Computed values

PET-MAD-S 1.6 (machine-learned potential) run on VPbS2 in P63/mmc, hexagonal, (11-20) in-plane biaxial strain of -1% finished: energy relative to the unstrained cell = 1.979 meV/atom, mean in-plane stress, positive in tension = -1.629 GPa
SevenNet-l3i5 (machine-learned potential) run on CrN in I4/mmm, tetragonal, (001) in-plane biaxial strain of +0.5% finished: energy relative to the unstrained cell = 0.133 meV/atom, mean in-plane stress, positive in tension = 0.427 GPa
PBE run on ScCdInO4 in R3m, rhombohedral, (11-20) in-plane biaxial strain of -1% finished: energy relative to the unstrained cell = 1.296 meV/atom, mean in-plane stress, positive in tension = -1.457 GPa
r2SCAN run on wurtzite BeSe in P63mc, hexagonal, (0001) in-plane biaxial strain of -1.5% finished: energy relative to the unstrained cell = 5.341 meV/atom, mean in-plane stress, positive in tension = -3.165 GPa
PBEsol run on β-quartz SiO2, +2% uniaxial strain parallel to [0001] finished: energy relative to the unstrained cell = 1.655 meV/atom, uniaxial stress, positive in tension = 1.971 GPa
GFN1-xTB (tight binding) run on Si3Ge2Sn in P3m1, +2.4% biaxial strain in the (10-10) plane, other dimensions held finished: energy relative to the unstrained cell = 13.75 meV/atom, mean in-plane stress, positive in tension = 3.518 GPa
CHGNet 0.3.0 (machine-learned potential) run on tetragonal Nb5Ge3, (110) in-plane biaxial strain of -1.5% finished: energy relative to the unstrained cell = 3.270 meV/atom, mean in-plane stress, positive in tension = -2.100 GPa
PBEsol run on TaNbAs2 in Imm2, -0.5% biaxial strain in the (001) plane finished: energy relative to the unstrained cell = 0.954 meV/atom, mean in-plane stress, positive in tension = -1.737 GPa
PET-OMAD-S (machine-learned potential) run on B31 RhGe, applied [001]–[010] shear of +3.6% finished: energy relative to the unstrained cell = 4.022 meV/atom, shear stress = 2.459 GPa
PBEsol run on LiFe6Ge3Si in R3m, rhombohedral, -2.4% uniaxial strain parallel to [0001] (remark: doubtful: it includes the strain energy of another functional's geometry) finished: energy relative to the unstrained cell = -2.910 meV/atom
PET-OMat-S (machine-learned potential) run on PtMn in P4/mmm, tetragonal, applied [100]–[001] shear of +3% finished: energy relative to the unstrained cell = 3.795 meV/atom, shear stress = 2.686 GPa
PET-OMAD-S (machine-learned potential) run on ordered ZnSe0.75Te0.25 in Cm, monoclinic, +2% uniaxial strain parallel to [010] finished: energy relative to the unstrained cell = 2.179 meV/atom, uniaxial stress, positive in tension = 1.440 GPa
PBE+D3(BJ) run on HfZrSnS6 in P3m1, trigonal, (0001) in-plane biaxial strain of -1% finished: energy relative to the unstrained cell = 2.520 meV/atom, mean in-plane stress, positive in tension = -1.689 GPa
PBEsol run on Ga6P2AsSb3 in Pm, monoclinic, (001) in-plane biaxial strain of -0.8% finished: energy relative to the unstrained cell = 1.466 meV/atom, mean in-plane stress, positive in tension = -1.118 GPa
PET-OMat-S (machine-learned potential) run on HfZrNbN3 in P3m1, +2.4% biaxial strain in the (0001) plane, other dimensions held finished: energy relative to the unstrained cell = 22.40 meV/atom, mean in-plane stress, positive in tension = 12.21 GPa
PET-OMat-S (machine-learned potential) run on TaNi3Cu3Ga in Pmmm, orthorhombic, -1.6% uniaxial strain parallel to [100] finished: energy relative to the unstrained cell = 0.460 meV/atom, uniaxial stress, positive in tension = -0.708 GPa
PBE run on Mg3ZnO4 in C2/m, +1.5% biaxial strain in the (001) plane finished: energy relative to the unstrained cell = 3.712 meV/atom, mean in-plane stress, positive in tension = 4.194 GPa
PET-OMat-S (machine-learned potential) run on β-Si3N4, uniaxial [0001] strain of +1.5%, laterally clamped finished: energy relative to the unstrained cell = 3.716 meV/atom, uniaxial stress, positive in tension = 7.321 GPa
r2SCAN run on NbTi3O8 in C2/m, monoclinic, (100) in-plane biaxial strain of +1.2% finished: energy relative to the unstrained cell = 2.942 meV/atom, mean in-plane stress, positive in tension = 3.829 GPa
LAK run on ZnGeN2 in P3m1, +2.25% biaxial strain in the (0001) plane finished: energy relative to the unstrained cell = 13.35 meV/atom, mean in-plane stress, positive in tension = 7.580 GPa
PET-OMAD-S (machine-learned potential) run on Ag6STeI2 in C2, monoclinic, -1.5% uniaxial strain parallel to [001] finished: energy relative to the unstrained cell = 0.302 meV/atom, uniaxial stress, positive in tension = -0.269 GPa
PBEsol+D3 run on PbSiCl6 in P312, trigonal, applied [11-20]–[0001] shear of +2.25% finished: energy relative to the unstrained cell = 0.051 meV/atom, shear stress = 0.025 GPa
PET-OMat-S (machine-learned potential) run on HfZrSi2O8 in I-4m2, tetragonal, (110) in-plane biaxial strain of -3% finished: energy relative to the unstrained cell = 20.78 meV/atom, mean in-plane stress, positive in tension = -10.18 GPa
PBE+D3(BJ) run on Al4Te2SeS in P3m1, trigonal, +3% (0001) biaxial strain, out-of-plane dimension fixed finished: energy relative to the unstrained cell = 14.39 meV/atom, mean in-plane stress, positive in tension = 2.761 GPa
PBEsol run on rhombohedral In2O3, (11-20) in-plane biaxial strain of +1% finished: energy relative to the unstrained cell = 1.751 meV/atom, mean in-plane stress, positive in tension = 2.277 GPa
PBE+D3(BJ) run on SbNbN2Cl2 in R3m, +4.5% shear strain between [1-100] and [0001] finished: energy relative to the unstrained cell = 1.286 meV/atom, shear stress = 0.554 GPa
MACE-MPA-0 (machine-learned potential) run on FePt4Co3 in P-4m2, tetragonal, +1.5% (001) biaxial strain, out-of-plane dimension fixed finished: energy relative to the unstrained cell = 9.616 meV/atom, mean in-plane stress, positive in tension = 7.200 GPa
PET-OMAD-S (machine-learned potential) run on K2CdSiSe4 in I-4, tetragonal, uniaxial [110] strain of +1.5%, laterally clamped finished: energy relative to the unstrained cell = 0.708 meV/atom, uniaxial stress, positive in tension = 0.513 GPa
vdW-DF run on GeBiSbS4, two-dimensional crystal, uniaxial strain εyy = +4%, y in-plane and ⊥ shortest lattice vector finished: energy relative to the unstrained cell = 6.934 meV/atom, uniaxial stress, positive in tension = 2.716 N/m
MACE-MPA-0 (machine-learned potential) run on TmAgGe in P-62m, hexagonal, (0001) in-plane biaxial strain of -1.5% finished: energy relative to the unstrained cell = 4.145 meV/atom, mean in-plane stress, positive in tension = -2.248 GPa
PET-MAD-S 1.6 (machine-learned potential) run on Na2Ni2CS in P4mm, -2% biaxial strain in the (001) plane (remark: doubtful: it relaxed to a cell whose proportions differ from the given one's by over 8%) finished: energy relative to the unstrained cell = 4.721 meV/atom, mean in-plane stress, positive in tension = -2.358 GPa
PET-MAD-S 1.6 (machine-learned potential) run on zinc-blende SiGe in F-43m, +0.8% biaxial strain in the (001) plane finished: energy relative to the unstrained cell = 1.189 meV/atom, mean in-plane stress, positive in tension = 1.054 GPa